DFT results

According to r2SCAN meta-GGA, an In atom (with a share of the trapped electrons; neighbours O at 2.08, 2.13 and 2.18 Å; nearest metal In at 2.95 Å; 4.0 Å from the defect) at an O vacancy holding one H (charge -1; as H on metal; the missing O was bonded to 2 In, 1 Ga and 1 Zn; nearest metals Ga at 1.9 Å, Zn at 2.1 Å, In at 2.2 Å, In at 2.4 Å and In at 3.6 Å) in non-crystalline In–Ga–Zn oxide with [In]:[Ga]:[Zn] = 3:2:1 (remark: not checked against measurements; a learned potential made the glass; it may ionize in a larger cell; metals trap two of the electrons, and in HSE06 such forms are almost never as stable as charge +1; without the cell's charged background, about 0.2 eV higher per unit of positive charge; with the core hole its sign may differ) has an initial-state ΔBE(In 1s) vs. the In mean in the defect-free film of 0.18 eV and a ΔE_B(In 1s, initial state) with respect to the same site in the defect-free cell of -0.06 eV.